Simulation summary

The recoil ejection of HCl from the surface of α-quartz SiO2(0001) with 9.7 geminal silanols per nm² after addition of 4.2 HCl per nm² (one trajectory at 0 K in a 1.44 nm² cell, HCl (no covalent bonds to the surface, H 0.93 Å under the highest atom) recoiling as a whole along the outward normal with 0.381 eV) was studied in r²SCAN molecular dynamics (remark: may be off, as the trajectory didn't conserve energy well), where its mag. moment on the HCl (atomic spheres, 314.8 fs) equals 0.00 μB and its mag. moment on the HCl (atomic spheres, 383.8 fs) equals 0.00 μB.